Calculated properties

cubic Laves phase Co₂Nb, cobalt-site silicon, 1/16 substitution
functional: DFT-HSE06
substitution energy E_sub: -3.33 eV